Computed values

PBEsol gives anti-CdI2-type OTi₂ (P3̄m1) a volume of 11.9 Å³ per atom.